DFT results

crystal  symmetry  system  method  remark  result
a-SiO₂ slab with 4.1 surface OH per nm²  -  reaction Ru(tmm)(CO)3 → Ru(tmm)(CO)2* + CO (Ru(tmm)(CO)3 = tricarbonyl(trimethylenemethane)ruthenium) at a full inhibitor layer of pivalic acid (bound by tBuCOOH + OH* → C5H9O2* + H2O; 2.8 per nm²), less one molecule per cell,, lateral cell area: 1.45 nm²  HSE06-D3(BJ)//r2SCAN+rVV10  not checked against measurements; one patch of a glass that a learned potential made; the slab has a lower form  transition-state energy relative to the separated reactants 1.20 eV; barrier height measured from the adsorbed state 1.96 eV; inhibitor-induced shift in transition-state energy (inhibited minus uninhibited surface, each at its best site) 0.26 eV; energy change of reaction from isolated reactants to adsorbed products 0.76 eV; reaction energy to the fully separated products, referenced to the separated reactants 1.07 eV
interstitially incorporated Ta in amorphous Ta₅₀C₂₅N₂₅  -  atom relaxed after insertion at the largest voids, unweighted mean over sites  RPBE on r2SCAN geometries  the same calculation in r2SCAN missed its lab check; a learned potential made the glass; a lower path may be missing; the glass settled further at some sites; other atoms move most in some hops; single hops understate the barrier to diffusion  lowest single-hop migration barrier 2.50 eV; E_sol at the TS of the minimum-barrier hop (vs. bulk Ta) 2.30 eV
H-decorated W_In defect in the near-interface region of a-Al₂O₃ on bixbyite In₂O₃(001)  -  distance to interface 1: 3.7 Å, bixbyite In₂O₃ side  HISS  one site in one model; the passivant doesn't stay bonded at the defect; not checked against measurements  dissociation energy for release of a free H atom, defect charge q = +3 in both initial and final states 2.47 eV; dissociation energy for release of a free H atom, defect charge q = +2 in both initial and final states 1.96 eV; energy needed to detach the bound H as a free atom when E_F lies at the bixbyite In₂O₃ valence band maximum (VBM) 4.84 eV; H binding energy relative to the gas-phase atom (positive when bound, E_F midway between the VBM and CBM of bixbyite In₂O₃) 3.06 eV; H binding energy E_b (free-atom reference, positive if bound, E_F at the bixbyite In₂O₃ CBM) 1.96 eV
amorphous In-Ga-Zn-O (In:Ga:Zn = 2:1:1)  -  O atom (bonded to 2 In and 1 Ga; to 3 In and 1 Ga without the defect; 3.45 Å from the defect) at interstitial H (charge +1; as a hydroxyl; nearest metals Ga at 2.3 Å, Zn at 2.5 Å, In at 2.7 Å, Ga at 2.7 Å and Zn at 2.8 Å)  r2SCAN meta-GGA  not checked against measurements; a learned potential made the glass; without the cell's charged background, about 0.2 eV higher per unit of positive charge; with the core hole its sign may differ  initial-state ΔBE(O 1s) vs. the O mean in the defect-free film 0.10 eV; initial-state ΔBE(O 1s) vs. the same atom without the defect 0.06 eV
gas-phase reaction InCl2(NC4H8) → InCl2 + NC4H8  -  NC4H8: pyrrolidino  PBE0-D3(BJ)  -  R(In-N_LG) in the reactant, LG = leaving group 1.981 Å; Wiberg-Mayer bond order to the leaving group (total) 0.94; relaxed bond stiffness (inverse compliance) of the bond being cleaved 279 N/m; Bader charge of the leaving ligand in the reactant -0.45 e; electronic bond dissociation energy without fragment relaxation 236 kJ mol⁻¹
Mo (110), bare  -  reaction TiCl4 → TiCl2* + Cl* + Cl* (in which further bonds part too), lateral cell area: 1.12 nm²  optB88-vdW//r2SCAN+rVV10  r2SCAN+rVV10 missed its lab check on barriers; a higher saddle may lie on the way; an unconfirmed saddle; the saddle may be that of another motion  transition-state energy relative to the separated reactants -3.60 eV; highest energy barrier from a minimum lying on the path itself 0.01 eV
surface-bound HBr on (101̄1)-oriented hexagonal MoSi₂ with silicon termination  -  -  rev-vdW-DF2  -  bromine–hydrogen bond length in the adsorbate 1.46 Å
freestanding (011̄2)-oriented α-Ga₂O₃ (corundum structure, R3̄c) film 4 cation layers thick  -  hkl relative to a 5.0 Å × 5.0 Å × 13.4 Å cell, unpassivated  HSE06 on r2SCAN+rVV10 geometries  not checked against measurements  surface energy per unit area (mean of both faces) 1.35 J/m²; energy relative to the bulk β (C2/m) phase 634.1 meV per cation; energy of the crystal that it was cut from relative to the bulk β (C2/m) phase 73.3 meV per cation; abs. face-to-face vacuum-level offset 0.00 eV
interstitially incorporated Ru in amorphous Ta₃N₅  -  Fermi energy at midgap  HSE06 on r2SCAN geometries  not checked against measurements; a learned potential made the glass  thermodynamically stable charge state 2 e
wurtzite-type CoO(0001) surface with a bridging OH coverage of 5.7 nm⁻² (model of the native oxide of Co)  -  reaction HfCl4 → HfCl3* + Cl* at a full inhibitor layer of aniline (bound by aniline + OH* → C6H6N* + H2O; 3.6 per nm²), less one molecule per cell,, 1.40 nm² supercell, gas pressure 10 Pa  transition-state theory on optB88-vdW//r2SCAN+rVV10  not checked against measurements; this method nearly closes the oxide's gap; with estimated vibrations  lg(k/s⁻¹) for the reaction starting from the adsorbed state, 250 °C 11.2
tetragonal (P42/nmc) HfO₂:Eu with Eu at a cation-site fraction of 12.5% and compensating V_O at an O-site fraction of 3.12%  -  zero stress, one Hf₂₈Eu₄O₆₂ special quasirandom structure (SQS)  r2SCAN+rVV10  the tetragonal cell is distorted, and is tetragonal only on average  volume per cation 33.75 Å³
Y-doped polar orthorhombic Hf₀.₅Zr₀.₅O₂ (Pca2₁) with Y on 6.25% of cation sites and charge-compensating vacancies on 1.56% of O sites  -  zero stress, one Hf₁₅Zr₁₅Y₂O₆₃ SQS supercell, coherent switching path through the t-phase  r2SCAN+rVV10  this method missed its lab check; real films switch at far lower fields  intrinsic E_c from the steepest slope of the path (forward) 10.6 MV/cm; intrinsic E_c from the steepest slope of the path (backward) 8.5 MV/cm
B3-type GaN with cation-site occupancies of 4.17% Li and 8.33% Zr  -  zero stress, one Ga₄₂Zr₄Li₂N₄₈ special quasirandom structure (SQS)  r2SCAN+rVV10  -  ECN(Ga) 3.9; average bond length l_av of Ga 1.948 Å; ECN(Li) 3.9; average bond length l_av of Li 2.044 Å; ECN(Zr) 4.0; average bond length l_av of Zr 2.055 Å
the sublimation Al2(StBu)6(s) → Al2(StBu)6(g)  -  molecular crystal, space group P-1, 1 formula unit per primitive cell, an ordered model of a disordered crystal  rev-vdW-DF2  this method missed its lab check on differences between like compounds; this functional's sublimation energies depend on the pseudopotentials  electronic sublimation energy (no vibrational corrections) 182.9 kJ mol⁻¹; ΔH_subl at 298 K (est., static energy less 2RT) 178.0 kJ mol⁻¹; cohesive energy of the crystal relative to unrelaxed molecules 195.8 kJ mol⁻¹; energy change upon gas-phase geometry optimization of a molecule extracted from the crystal -12.8 kJ mol⁻¹
process MoCl₃(NH₂)(g) + e⁻ → MoCl₂(NH₂)(g) + Cl⁺(g) + 2e⁻  -  -  r2SCAN-D4//ωB97X-D3(BJ)  not checked against measurements  thermochemical onset at 0 K 16.61 eV
untwisted double-layer WSe₂ with staggered AbA BcB stacking order  -  layers pressed together at 8 GPa, registry given from bottom to top, anions as capital letters  rev-vdW-DF2  not checked against measurements  calculated E_g 0.92 eV
Si-doped Pca21 HfO₂, 6.25% of cation sites, with (010)-layered dopants occupying adjacent cation planes in sequence  -  uniform P → −P switching, O through the cation planes via Pbcm, unstressed Hf₃₀Si₂O₆₄ cell  DFT (PBEsol)  the same calculation in r2SCAN+rVV10 missed its lab check; real films switch at far lower fields  intrinsic E_c from the steepest slope of the path (forward) 29.1 MV/cm; intrinsic E_c from the steepest slope of the path (backward) 19.6 MV/cm
Cu (111), bare  -  reaction MoF6 → MoF5* + F*, lateral cell area: 0.88 nm²  r2SCAN+rVV10  this method missed its lab check on barriers  barrier height measured from the adsorbed state 0.82 eV; transition-state energy relative to the separated reactants -0.73 eV
α-alumina  -  C–C complex (C_{O}–C_{Al}), charge -1, C1 symmetry, local vibrational mode: the 3rd highest of 3  r2SCAN meta-GGA  its lab check passed, but had no case like this; may lie within the host's longitudinal optical band  ¹²C→¹³C isotope shift of the harmonic frequency with both defect C atoms substituted -9.2 1/cm
β-Si3N4(0001) with 6.0 NH2 and 6.0 NH per nm²  -  band of the symmetric N-H stretch of weakly hydrogen-bonded NH2 bonded to Hf and Si (one mode per cell) at the reacting site after the step N-H* + Hf(OMe)4 → N-Hf(OMe)3* + MeOH, 1.5 nm² cell  DFT (PBEsol)  not checked against measurements; the product may have lower forms; rough, from few k-points  in-plane IR intensity per cell (x + y) 200 km/mol
W (110), bare  -  tetraisopropoxohafnium adsorbed on a full inhibitor layer of butanethiol (bound by BuSH → C4H9* + S* + ½ H2; 2.7 per nm²), less one molecule per cell,, lateral cell area: 1.48 nm²  optB88-vdW//r2SCAN+rVV10  not checked against measurements  molecular E_ads, negative for exothermic adsorption -2.21 eV
monoclinic hafnium oxide  P2₁/c  diffusion of O-site S via O vacancies, path: the lowest for long-range travel within one plane, charge 0  DFT (PBEsol)  a rival form or path lies close; not checked against measurements  minimum eigenvalue of ΔP_ij = P_ij(saddle) − ⟨P_ij(ground state)⟩, averaged over orientations, P being the elastic dipole tensor (positive for expansion) -0.2 eV; middle principal value of the elastic dipole difference between the transition state and the orientational average of the ground state, positive for expansion 0.9 eV; largest principal value of the saddle-point elastic dipole tensor relative to the orientationally averaged ground-state dipole tensor (positive for lattice expansion) 9.2 eV
decomposition of adsorbed SiHN(C(CH₃)(NCH₃))(CH₃) to adsorbed SiN(C(CH₃)(NCH₃))(CH₃) and adsorbed H over Ru(101̄5)  -  -  harmonic transition-state theory on optB88-vdW//rev-vdW-DF2  the same calculation in rev-vdW-DF2 missed its lab check on barriers  log10 k_f(200 °C) in s⁻¹ 13.0; log10 k_f(300 °C) in s⁻¹ 13.1; log10 k_f(400 °C) in s⁻¹ 13.1; log10(k_rev/s⁻¹) at 300 °C, per site at unit coverages 6.5
interstitial H near the interface of Si4O5N2 on Si(001)  -  0.5 Å into the Si from interface 2, bonded to 1 N at charge +1, bonded to 1 Si at charge -1  HSE06 hybrid DFT  one site in one model; a metastable level; this method missed its lab check  defect level (0/-1) above E_V of silicon 0.70 eV; distance of the (0/-1) trap level below E_C of Si 0.42 eV; ε(0/-1) − E_VBM, a-Si₄O₅N₂ 2.92 eV; E_CBM(a-Si₄O₅N₂) − ε(0/-1) 3.09 eV
Ga vacancy near the interface of Al2O3 on GaN(0001)  -  4.2 Å into the GaN from interface 2 (N-face (0001̄) GaN against Al₂O₃), site bonded to 4 N  TASK  one site in one model; a metastable level in HSE06; a broken-symmetry spin state; the same calculation in HSE06 missed its lab check  E(+1/0) − E_V, with E_V of GaN 0.05 eV
gas-phase dissociative electron attachment e⁻ + SnMe3(CH2tBu) → SnMe3 + CH2tBu⁻  -  -  r2SCAN-D4//ωB97X-D3(BJ)  not checked against measurements  thermochemical onset at 0 K 2.62 eV
Ga-doped polar orthorhombic Hf₀.₅Zr₀.₅O₂ (Pca2₁) with Ga on 12.5% of cation sites and charge-compensating vacancies on 3.12% of O sites  -  (111) film, 0% biaxial strain, one Hf₁₄Zr₁₄Ga₄O₆₂ SQS  DFT (PBEsol)  not checked against measurements  a 5.237 Å; unit-cell dimension along the b axis 5.001 Å; c 5.079 Å
amorphous InGaZnO₄ with an areal OH density of 6.9 groups/nm²  -  reaction O-SiHCl2* + H2O → O-SiHCl(OH)* + HCl (co-reactant's ligand exchange; following O-H* + SiHCl3 → O-SiHCl2* + HCl; the grafted Si is bonded to one O of the surface), 1.16 nm² slab cell  RPBE//r2SCAN+rVV10  not checked against measurements; one patch of a glass that a learned potential made  precursor-state adsorption energy before reaction (negative = bound) -0.29 eV; reaction energy with both reactants and products at infinite separation -0.06 eV; best-site reaction energy including product desorption, from separated reactants to separated products (best of the sites found) -0.30 eV; energy of reaction from isolated reactants to adsorbed products, before any product desorbs -0.01 eV; desorption energy E_des (gaseous product) -0.05 eV
the gas-phase reaction MoCl5(NiPr2) → MoCl5 + NiPr2  -  -  CCSD(T)//PBE0-D3(BJ)  not checked against measurements  bond dissociation energy at 298 K (as an enthalpy) 139.5 kJ mol⁻¹
Mn on the Al site at the metastable symmetric Σ5 [001] tilt boundary with (310) boundary plane in θ-CuAl₂  -  solute concentration at the boundary of 1 atom/0.91 nm²  r2SCAN meta-GGA  not checked against measurements  energy of the solute at its most stable segregation site minus that on a substitutional site in bulk CuAl₂ -0.39 eV
silicon  Fd3̄m  H interstitial at the Lomer dislocation, Burgers vector 1/2⟨110⟩, line along ⟨110⟩, glide plane (001), core structure: 5/7 ring, one defect per 15.4 Å of line  HSE06 on r2SCAN geometries  the same calculation in r2SCAN missed its lab check; the crystal between the cell's cores is strongly sheared  defect–dislocation binding energy at E_F = E_V + 0.23 eV, positive for attraction 0.62 eV; defect–dislocation binding energy at E_F = E_V + 0.93 eV, positive for attraction 0.86 eV
O_i defect in amorphous In-Zn oxide, cation ratio In:Zn = 1:5  -  charge 0, as a peroxide ion, with O bonded to Zn at 2.05 Å, In at 2.39 Å, and O bonded to Zn at 2.03 Å, Zn at 2.22 Å  r2SCAN meta-GGA  a learned potential made the glass  internuclear separation of the bonded O–O pair 1.505 Å; highest harmonic wavenumber of the defect with the host atoms frozen 826 1/cm; average net Bader charge on that O -0.73 e